Simulation summary

otherwise clean Si(001) 2×1 surface with one substitutional C atom dimerised with the first atom, reaction H* + H* → H2(g) (recombinative desorption) at neighbouring atoms of two dimers in one row (Si-H and Si-H), in-plane supercell area 2.36 nm² by RPBE//r²SCAN+rVV10 (remark: not checked against measurements) → reaction energy (to the separated products) 1.26 eV, reaction energy (to the adsorbed products, before desorption) 1.37 eV, desorption energy of the gaseous product -0.11 eV
Sr-substituted polar orthorhombic ZrO2 with Sr on 3.12% of cation sites and 1.56% of the O sites vacant to compensate it, (001) film, biaxial strain ε = +3%, one quasi-random cation arrangement in a Zr31SrO63 cell by GGA-PBEsol (remark: not checked against measurements) → lattice constant a 5.425 Å, lattice constant b 5.207 Å, lattice constant c 5.009 Å
free-standing (-111) slab of monoclinic (P21/c) Hf0.5Zr0.5O2 with 6 cation layers, alternating Hf/Zr atomic layers, clean surfaces by one-shot HSE06 on r²SCAN+rVV10 orbitals and geometries (remark: not checked against measurements; the k-mesh can miss a band edge) → ionisation energy (mean of both faces) 7.58 eV, electron affinity (mean of both faces) 2.44 eV, computed band gap (counting any surface states) 5.2 eV
NiAs-type ScTe, DFT-r2SCAN optimised crystal structure by r²SCAN+SOC + Boltzmann transport with a constant relaxation time (remark: the same calculation in r2SCAN missed its lab check on Hall coefficients for a constant mean free path; without dispersion, so weakly bound layers or chains may lie too far apart; so anisotropic that a polycrystal's value can lie far from the mean) → ordinary weak-field Hall coefficient at 295 K (negative if electron-like) (field along a) -1.53 ×10⁻¹⁰ m³/C, ordinary weak-field Hall coefficient at 295 K (negative if electron-like) (field along c) 8.91 ×10⁻¹⁰ m³/C, ordinary weak-field Hall coefficient at 295 K (negative if electron-like) (averaged over directions) 1.95 ×10⁻¹⁰ m³/C
reaction TiCpCl3* + H* → TiCl3* + CpH* on Al-terminated γ-TiAl(110) by RPBE//rev-vdW-DF2 (remark: may include the slab's own magnetism; the path may rise further; only an estimate, as no saddle converged) → activation barrier from the separately adsorbed reactants 1.27 eV
RhSi (Pnma), Si vacancy by r²SCAN (remark: not checked against measurements) → migration volume (along c) 4.5 Å³, Vineyard attempt frequency (along c) 3.5 THz, magnitude of the saddle's imaginary frequency (along c) 2.4 THz
rutile SnO2 (P4_2/mnm), Hg dopant on a Sn site (HgSn), charge -2, atom: Sn with 6 O at 1.98 to 2.09 Å, 3.2 Å from the defect by HSE06 ΔSCF on r²SCAN geometries (remark: such values missed their lab check, which had only other elements) → core-level Sn 3d binding-energy shift (relative to the perfect crystal) -1.07 eV
HBr/InP(110) (8.2 molecules nm⁻² adsorbed on the clean surface), 1.47 nm² slab cell by r²SCAN+rVV10 (remark: a rebuilt layer, which a real surface needn't reach; this method missed its lab check on level shifts) → shift of the vacuum level from the unmodified surface (against the potential deep in the slab) 0.28 eV
bare Cu(111) surface, Cl atom (bonded to Zr, and to Cu of the surface; one of 4 alike) of intact adsorbed ZrCl4, surface coverage 1.14 nm⁻² by PBEsol ΔSCF on r²SCAN+rVV10 geometries (remark: its lab check passed, but had no case like this) → core-level Cl 2p3/2 binding energy (from the Fermi level, calibrated to one measured line) 198.46 eV
cubic BAs (F-43m), Mg dopant on a B site (MgB) by r²SCAN → Bader charge of the Mg atom (defect charge -1) 1.56 e
NaCl-type MgO–BeO superlattice with (110) orientation, 2/2 periodicity in cation planes, mechanically free, P1 space group, pseudocubic axes chosen so that a ≤ b by r²SCAN+rVV10 (remark: this method missed its lab check; the rock-salt cell is probably only metastable) → soft-mode frequency along a 213 cm-1, soft-mode frequency along b 472 cm-1, soft-mode frequency along c 382 cm-1, soft-mode share of the ionic permittivity along a 0.14, soft-mode share of the ionic permittivity along b 0.12, soft-mode share of the ionic permittivity along c 0.13
organosilicate glass (SiCOH) with CH3/Si = 1/3 (Si30C10O55H30 model), one Ne atom, at the diffusion-path bottleneck for a single cell, surrounding ring of 9 Si and 9 O, nearest atom of the undisturbed glass 2.15 Å from the centre, closest gas–glass pair Ne–H at 2.27 Å by rev-vdW-DF2 on r²SCAN+rVV10 geometries (remark: not checked against measurements; the glass is a bond-switching model) → barrier to permeation (highest point of the easiest path through the glass, relative to the free gas) 0.16 eV, barrier to diffusion (highest point of the easiest path through the glass, relative to the lowest site) 0.25 eV
ZB InAs, Pd dopant on an In site (PdIn), chemical potentials referenced to the elemental phases by r²SCAN+rVV10 with HSE06 band edges (remark: a lower state may be missing; not checked against measurements) → formation energy with Fermi level in mid gap 2.04 eV, most stable charge with Fermi level in mid gap 0.00 e
the D513 Ni2Al3(11-20) / 7 atomic planes of N-terminated rock-salt TiN(111) / D513 Ni2Al3(11-20) junction, listed from the bottom up, matched at 3:14:3 surface cells, strained by up to 4.1%, each crystal's close-packed rows turned from the last one's by 17° then 17° by r²SCAN (remark: an idealized interface; a lower structure may exist) → interlayer spacing (between the lower Ni2Al3 and the TiN) 1.12 Å, shortest Al-N distance (between the lower Ni2Al3 and the TiN) 1.90 Å, shortest Al-Ti distance (between the lower Ni2Al3 and the TiN) 2.81 Å, shortest Ni-N distance (between the lower Ni2Al3 and the TiN) 1.89 Å, shortest Ni-Ti distance (between the lower Ni2Al3 and the TiN) 2.71 Å
Cl_O in amorphous In-Ga-Zn-O (In:Ga:Zn = 3:1:1), O site whose first coordination shell was Zn at 1.96, 2.06 and 2.14 Å plus In at 2.08 Å by DD-PBE0 (remark: a learned potential made the glass; not checked against measurements; one site in one model; the ion has left its site, so it's more like an interstitial near a neutral vacancy) → transition level below conduction band (+1/-1) -0.57 eV
amorphous oxide with a metal composition of In:Ga:Zn = 10:1:1, In atom (neighbours O at 2.15, 2.16, 2.18, 2.22 and 2.61 Å; H at 1.90 Å; nearest metal In at 3.06 Å; 1.9 Å from the defect) at an O vacancy holding one H (charge +1; as H on metal; the missing O was bonded to 3 In; nearest metals In at 2.1 Å, In at 2.3 Å, In at 2.4 Å, In at 2.9 Å and Zn at 3.2 Å) by r²SCAN (remark: not checked against measurements; a learned potential made the glass; without the cell's charged background, about 0.2 eV higher per unit of positive charge; with the core hole its sign may differ) → initial-state In 1s binding-energy shift (relative to its element's mean in the defect-free film) 0.78 eV, initial-state In 1s binding-energy shift (relative to the same atom without the defect) 0.40 eV
free-standing rs-ZnO(110) (bulk space group Fm-3m, thickness of 16 cation layers), clean surface by r²SCAN+rVV10 (remark: not checked against measurements) → mean bond length in cation layer 1 (counted from the surface, mean of both faces) 2.072 Å, mean bond length in cation layer 2 (counted from the surface, mean of both faces) 2.105 Å, mean bond length in cation layer 3 (counted from the surface, mean of both faces) 2.133 Å, mean bond length in cation layer 4 (counted from the surface, mean of both faces) 2.127 Å, mean bond length in cation layer 5 (counted from the surface, mean of both faces) 2.130 Å, mean bond length in cation layer 6 (counted from the surface, mean of both faces) 2.129 Å
CrB-type CaSi (Cmcm), r2SCAN structure, axes c < a < b by HSE06 + Boltzmann transport with a constant mean free path (remark: not checked against measurements) → transverse orbital magnetoresistance Δρ/ρ (averaged over three axes, with field times mean free path at 100 T nm) 0.68 %, transverse orbital magnetoresistance Δρ/ρ (averaged over three axes, with field times mean free path at 1000 T nm) 38 %, longitudinal orbital magnetoresistance Δρ/ρ (averaged over three axes, with field times mean free path at 100 T nm) 0.26 %, longitudinal orbital magnetoresistance Δρ/ρ (averaged over three axes, with field times mean free path at 1000 T nm) 9.3 %
wurtzite AlN co-doped with Ca (16.7% of cation sites) and Sn (16.7% of cation sites), fully relaxed, single Al32Ca8Sn8N48 SQS by r²SCAN+rVV10 → density 4.002 g/cm³, effective polar phonon frequency (perpendicular to c) 557 cm-1, effective polar phonon frequency (along c) 502 cm-1
SiH3Cl* -> SiH3* + Cl* on δ-Ni2Si(100) with Ni termination, in the b < a < c setting by RPBE//rev-vdW-DF2 (remark: the barrier may be too low, as DFT didn't follow the whole path; it probably has a faster way to split) → activation barrier from the adsorbed reactant 0.66 eV, energy of the transition state relative to the gas-phase reactant -0.40 eV
gaseous NbI5, name: niobium pentaiodide by ωB97M-V//ωB97X-D3(BJ) (remark: not checked against measurements; far from the other functionals; probably a little low, as the bonds to iodine come out too short) → vertical electron affinity 3.56 eV, anion vertical detachment energy 3.80 eV
hydroxylated monoclinic ZrO2(-111) with 4.5 bridging OH nm⁻², reaction OH* + aniline → NHPh* + H2O, in-plane cell area 1.33 nm² by ωB97M-V//r²SCAN+rVV10 (remark: not checked against measurements) → reaction energy (from the separated reactants to the adsorbed products) -1.24 eV, reaction energy (from the separated reactants to the separated products) -0.02 eV, desorption energy of the gaseous product 1.22 eV
Ge(100)-(2×1) with one SH and one H on each dimer (SH all on the same side of the row) and adsorbed SiH4, molecular adsorbate, areal density 0.78 nm⁻² by r²SCAN+rVV10 → shortest nonbonded distance from adsorbate Si to surface H 2.88 Å, largest change in Si-H bond length on adsorption 0.003 Å
alpha-quartz SiO2, P-vacancy pair (PSi–VO), most stable geometry for each charge state by HSE (remark: not checked against measurements) → relaxation volume (charge +1, Fermi level at the valence band top) -28.9 Å³, relaxation volume (charge +1, Fermi level at the conduction band bottom) -12.1 Å³, slope of the formation energy with tensile biaxial strain in the (001) plane (charge +1, Fermi level at the valence band top) 106 meV/%, slope of the formation energy with tensile strain under uniaxial stress along [100] (charge +1, Fermi level at the valence band top, minimum over orientations) 20 meV/%, slope of the formation energy with tensile strain under uniaxial stress along [100] (charge +1, Fermi level at the valence band top, maximum over orientations) 96 meV/%